[DFT-r2SCAN] Y2InGa [P4/mmm]: 4s-projected electron count per Ga site in the occupied bands = 1.2, centre of gravity of the occupied Ga 4s states with respect to the Fermi energy = -6.48 eV, 4p-projected electron count per Ga site in the occupied bands = 2.2, centre of gravity of the occupied Ga 4p states with respect to the Fermi energy = -2.11 eV
[r²SCAN+rVV10] C15H14AuCl2NS2 [C2/c]: 2p-projected electron count per C site in the occupied bands = 2.8, occupied C 2p band centre relative to the VBM = -4.15 eV, 3p-projected electron count per S site in the occupied bands = 4.1, occupied S 3p band centre relative to the VBM = -2.84 eV, 3p-projected electron count per Cl site in the occupied bands = 5.5, occupied Cl 3p band centre relative to the VBM = -1.63 eV
[DFT-r2SCAN] ScFeCoB2 [I-4m2]: 2p-projected electron count per B site in the occupied bands = 2.7, centre of gravity of the occupied B 2p states with respect to the Fermi energy = -3.70 eV
[DFT-r2SCAN] BaBe2H6 [C2/c]: 5p-projected electron count per Ba site in the occupied bands = 6.0, occupied Ba 5p band centre relative to the VBM = -11.72 eV, 1s-projected electron count per H site in the occupied bands = 1.2, occupied H 1s band centre relative to the VBM = -2.52 eV
[DFT-r2SCAN] NiGaV3Se8 [R3m]: 3d-projected electron count per Ni site in the occupied bands = 8.6, occupied Ni 3d band centre relative to the VBM = -2.79 eV, 4s-projected electron count per Ga site in the occupied bands = 1.1, occupied Ga 4s band centre relative to the VBM = -8.02 eV, 4p-projected electron count per Ga site in the occupied bands = 1.7, 3d-projected electron count per V site in the occupied bands = 3.7
[r²SCAN+U] ZnFeGeO4 [P4_122]: 3d-projected electron count per Zn site in the occupied bands = 9.9, occupied Zn 3d band centre relative to the VBM = -5.60 eV, 3d-projected electron count per Fe site in the occupied bands = 6.2, occupied Fe 3d band centre relative to the VBM = -3.46 eV, 4s-projected electron count per Ge site in the occupied bands = 0.6, occupied Ge 4s band centre relative to the VBM = -9.16 eV
[DFT-r2SCAN] Zr2Fe2Ge2C [C2/m]: 4d-projected electron count per Zr site in the occupied bands = 3.1, centre of gravity of the occupied Zr 4d states with respect to the Fermi energy = -2.91 eV, 3d-projected electron count per Fe site in the occupied bands = 6.7, centre of gravity of the occupied Fe 3d states with respect to the Fermi energy = -3.20 eV, 4s-projected electron count per Ge site in the occupied bands = 1.3, centre of gravity of the occupied Ge 4s states with respect to the Fermi energy = -9.86 eV
[DFT-r2SCAN] Ca6N3H2Br [P-3m1]: 2p-projected electron count per N site in the occupied bands = 4.9, occupied N 2p band centre relative to the VBM = -0.40 eV, 1s-projected electron count per H site in the occupied bands = 1.6, occupied H 1s band centre relative to the VBM = -3.06 eV, 4p-projected electron count per Br site in the occupied bands = 5.7, occupied Br 4p band centre relative to the VBM = -3.90 eV
[DFT-r2SCAN] DyCo4B4 [P4_2/nmc]: 5d-projected electron count per Dy site in the occupied bands = 2.2, centre of gravity of the occupied Dy 5d states with respect to the Fermi energy = -3.82 eV, 3d-projected electron count per Co site in the occupied bands = 7.8, centre of gravity of the occupied Co 3d states with respect to the Fermi energy = -2.43 eV, 2p-projected electron count per B site in the occupied bands = 2.6, centre of gravity of the occupied B 2p states with respect to the Fermi energy = -4.54 eV
[r²SCAN+U] Tb2CuGe4O12 [P-1]: 4p-projected electron count per Ge site in the occupied bands = 1.0, occupied Ge 4p band centre relative to the VBM = -4.23 eV, 2p-projected electron count per O site in the occupied bands = 5.0, occupied O 2p band centre relative to the VBM = -2.48 eV
[DFT-r2SCAN] La2Au7Al3 [P2/m]: 5d-projected electron count per La site in the occupied bands = 2.2, centre of gravity of the occupied La 5d states with respect to the Fermi energy = -2.73 eV, 4f-projected electron count per La site in the occupied bands = 0.2, centre of gravity of the occupied La 4f states with respect to the Fermi energy = -2.43 eV, 5d-projected electron count per Au site in the occupied bands = 9.6, centre of gravity of the occupied Au 5d states with respect to the Fermi energy = -5.08 eV
[DFT-r2SCAN] LaFeIrGe2 [I-4m2]: 5d-projected electron count per La site in the occupied bands = 2.2, centre of gravity of the occupied La 5d states with respect to the Fermi energy = -2.87 eV, 4f-projected electron count per La site in the occupied bands = 0.2, centre of gravity of the occupied La 4f states with respect to the Fermi energy = -2.09 eV, 3d-projected electron count per Fe site in the occupied bands = 6.6, centre of gravity of the occupied Fe 3d states with respect to the Fermi energy = -3.06 eV